Simulation summary

1. LiRuO2 (space group Pnnm): PBEsol density of states within about 0.4 eV of the Fermi level 0.461 states/eV per atom